Within HSE06, Ni<sub>2</sub>Cu<sub>2</sub>Zn<sub>3</sub>Sn (R-3m, No. 166) is found to have a net spin moment of 0.0 Bohr magnetons per atom.

Be<sub>27</sub>PoS<sub>26</sub> (P3m1, No. 156) was studied in r²SCAN, where its net spin moment equals 0.0 Bohr magnetons per atom.